Computed values

short-circuited Mo(110)/wurtzite Al0.67Sc0.33N(0001)/Mo(110) capacitor, 8 cation planes thick, ordered alloy with zigzag chains of the rarer cation, bcc Mo strained to fit the film, abrupt single-domain model, with Ta in place of the metal of the electrode's first plane at its top interface / LDA on r2SCAN+rVV10 geometries (remark: not checked against measurements) / average electron barrier of the two contacts, poled up minus poled down: 0.11 eV / ΔE (P_up state minus P_down state): 0.18 J/m^2
ferroelectric orthorhombic (Pca2_1) Hf0.5Zr0.5O2(111) sandwiched between short-circuited Ir(111) electrodes, 6 cation planes thick, ordered alloy, fcc Ir strained to fit the film, abrupt single-domain model, polarization counted from cubic fluorite, with 1/2 H added for each outermost cation at its top interface / r2SCAN+rVV10 (remark: not checked against measurements) / average electron barrier of the two contacts, poled up minus poled down: -0.19 eV / ΔE (P_up state minus P_down state): 0.00 J/m^2 / first-order estimate of the voltage applied to the top electrode for equal stability of both polarities: -0.01 V
shorted capacitor of polar (Pca21) Hf0.5Zr0.5O2 (001) on Ti-ended TiN(111) and under Pd(111), 8 cation planes thick, ordered alloy, rock-salt TiN and fcc Pd strained to fit the film, abrupt single-domain model, polarization counted from cubic fluorite / r2SCAN+rVV10 (remark: not checked against measurements; the top electrode is strained by up to 5.4%) / average electron barrier of the two contacts, poled up minus poled down: 1.05 eV / ΔE (P_up state minus P_down state): -2.26 J/m^2 / first-order estimate of the voltage applied to the top electrode for equal stability of both polarities: 2.03 V
wurtzite-phase AlN (0001) layer between two grounded Ti-terminated TiN (111) contacts, 8 cation planes thick, rock-salt TiN strained to fit the film, abrupt single-domain model, with 1/3 N removed for each outermost cation at its top interface / RPBE on r2SCAN+rVV10 geometries (remark: not checked against measurements; sensitive to spin) / average electron barrier of the two contacts, poled up minus poled down: 0.17 eV
shorted metal-ferroelectric-metal structure of Pca2_1 Hf0.5Zr0.5O2(001) with O-terminated IrO2(100) as top and bottom electrodes, 8 cation planes thick, ordered alloy, rutile IrO2 strained to fit the film, abrupt single-domain model, polarization counted from cubic fluorite, with 1/2 N added for each outermost cation at its top interface / TASK on r2SCAN+rVV10 geometries (remark: not checked against measurements; an electrode reconstructed) / average electron barrier of the two contacts, poled up minus poled down: 0.92 eV